At the vdW-DF-cx level, Ga substituting for Al (site 2 of 3) in Pt2NiAl3 in R3m (8.33% Ga) shows a N(E) within ~0.4 eV of EF of 0.510 states/eV per atom. According to PBEsol, Ir₅Co in P6̄2m (remark: not the ground state; without LO-TO splitting) has an ω_max(Γ) of 220 cm^-1. According to r²SCAN, the CrMnCoSi(110) surface in F4̄3m (film thickness 5.9 Å) has a net magnetization of 2.0 μB per atom. At the r²SCAN level, Ti₄Cu₄Al₂₃Ga in Fmmm shows a N(E) within ~0.4 eV of EF of 0.328 states/eV per atom. According to r²SCAN, the (11-20) surface of CrN2 in P-6m2 (5.4 Å film) (remark: doubtful) has a mean nearest-neighbor separation of 1.502 angstrom, an extent of the slab's atomic coordinates along the surface normal of 4.152 angstrom and a closest atom–atom distance of 1.236 angstrom. At the r2SCAN+SOC level, the (110) surface of NbW5Mo4 in P4/mmm (8.9 Å film) (remark: doubtful: it includes the strain energy of another functional's geometry) shows a surface energy per unit area of 3.2 J/m^2. According to PBEsol, the YBiO₄(010) surface in C2/c (film thickness 5.5 Å) has a computed smallest direct gap of 1.387 eV. At the HSE06 level, a substitutional Mo impurity at the Pt site (Mo_Pt) (site 3 of 3) in PtS in P4₂/m (sublattice concentration 1/16) (remark: doubtful) shows a computed maximum gap around the Fermi energy of 0.531 eV. Experiment gives undoped PtS (P42/mmc) an optical gap of 0.8 eV (300 K, direct). According to HSE06, Mg substituting for Si in SiO2 in P6322 (8.33% Mg) has a computed maximum gap around the Fermi energy of 5.741 eV, a computed energy gap between occupied and unoccupied states of 0.755 eV, a M_tot per cell of 2 Bohr magnetons and a maximum local spin moment of 0.440 Bohr magnetons. In experiments on undoped SiO2 (phase not stated), the band gap is 9.0 eV (indirect). At the HSE06 level, a substitutional Ga impurity at the Pd site (Ga_Pd) in B2 PdAl (12.5% Ga doping) shows a N(E) within ~0.4 eV of EF of 0.223 states/eV per atom. At the PBEsol level, a (001)-oriented film of La₈PdSn₂ (film thickness ~13 Å, plane indexed on the ordered lattice, Ce replacing the outermost La atoms) shows a N(E) within ~0.2 eV of EF of 1.744 states/eV per atom, a spin polarization near the Fermi level of 34.15 % and a maximum local spin moment of 0.969 Bohr magnetons. At the PBEsol level, a substitutional B impurity at the O site (B_O) in Sr₃MgO in Pm3̄m (sublattice concentration 1/8) shows a N(E) within ~0.4 eV of EF of 0.825 states/eV per atom. At the PBEsol level, a neutral Al antisite on the Sc site (Al_Sc) (site 2 of 2) in YSc₄AlN₆ in C2/m (36-atom supercell, referenced to the pure elements) shows an E_f of 2.0 eV. According to HSE06, Fe substituting for Cd in chalcopyrite CdSiAs2 in I-42d (1 in 8) (remark: doubtful: it includes the strain energy of another functional's geometry) has a substitutional energy of 0.2 eV. At the r²SCAN level, neutral C in an interstitial position (Cᵢ) in RuPt₄Pd₃ in I4/mmm (simulation box of 32 atoms) shows a largest displacement of a host atom of 0.112 angstrom. According to LDA, Mo₄Cr₃ in I4/mmm has a computed band gap Eg of 0.0 eV.